DFT results

formula & space group & theory & remark & formation energy from the elements [eV atom⁻¹] \\
\hline
Y3Cd4Al2 & C2/m & r²SCAN & - & -0.43 \\
In2SSeTe & Pm & r2SCAN+rVV10 & doubtful: it includes the strain energy of another functional's geometry & -0.61 \\